Calculated properties

Crystal & Symmetry & System & Method & Result \\
\hline
Cd4HgS4Se & Cm & (010) surface, 8.3 Å film & DFT-HSE06 & average nearest-neighbor distance 2.497 Å; separation of the film's two opposite outermost atomic planes 6.988 Å; shortest interatomic distance 2.463 Å \\
delafossite CuAlO2 & R-3m & (11-20) surface, 5.7 Å film & DFT-HSE06 & average nearest-neighbor distance 1.803 Å; separation of the film's two opposite outermost atomic planes 4.477 Å; shortest interatomic distance 1.756 Å \\
Na2ZnSiSe4 & I-4 & (100) surface, 6.7 Å film & DFT-PBEsol & average nearest-neighbor distance 2.447 Å; separation of the film's two opposite outermost atomic planes 5.755 Å; shortest interatomic distance 2.206 Å \\
Fe₃SnGe & - & (10-11) film, about 8 Å thick (on the ordered crystal's own axes), with Co for the outermost Fe & DFT-PBEsol & average nearest-neighbor distance 2.446 Å; separation of the outermost nuclei along the surface normal 7.464 Å; substituent–host NN distance in the slab 2.346 Å \\